monoclinic tetraarsenic tetraselenide (space group P21/c, no. 14) was studied in G0W0@r2SCAN, before the exciton, where its one-shot GW bandgap before subtracting the exciton binding energy equals 1.67 eV. Within G0W0@r2SCAN, before the exciton, AlGeO3 (space group P-31m) is found to have a one-shot GW bandgap before subtracting the exciton binding energy of 6.24 eV. Within G0W0@r2SCAN, before the exciton, rhombohedral TlDyS2 (space group R-3m, no. 166) (remark: 4f levels left out) is found to have a one-shot GW bandgap before subtracting the exciton binding energy of 2.56 eV. Within G0W0@r2SCAN, before the exciton, monoclinic AcSBr (space group P21/c, no. 14) is found to have a one-shot GW bandgap before subtracting the exciton binding energy of 4.97 eV. Within G0W0@r2SCAN, before the exciton, YMoB4 (space group Pbam) is found to have a one-shot GW bandgap before subtracting the exciton binding energy of 0.39 eV. tetragonal Ba2HfO4 (space group I4/mmm, no. 139) was studied in G0W0@r2SCAN, before the exciton, where its one-shot GW bandgap before subtracting the exciton binding energy equals 5.33 eV.